formula & case & theory & remark & nuclear quadrupole coupling constant C_Q of ¹⁷O [MHz] & η (EFG) \\
\hline
reduced-density amorphous InGaZnO4 (ρ = 5.53 g cm⁻³) & O atom (bonded to 2 In and 1 Zn at 1.79 to 2.12 Å), quenched, defect-free, sample ID 3 & r2SCAN & such values missed their lab check; a learned potential made the glass & 4.84 & 0.10 \\